## α-CO, uniaxially strained by -3.6% along [001]
r²SCAN+D3(BJ) results
remark: doubtful: two programs disagree under rev-vdW-DF2
V/N: 19.8 Å³/atom

## tetragonal europium gold zinc germanide (EuAuZn2Ge) (I4mm)
r2SCAN results
V/N: 19.8 Å³/atom